{"compound": "BiSb3S8", "space_group": "Cm", "method": "LDA", "remark": "doubtful: it includes the strain energy of another functional's geometry", "energy of mixing from BiS2 and SbS2 in the C2/m structure [meV/atom]": 2.669}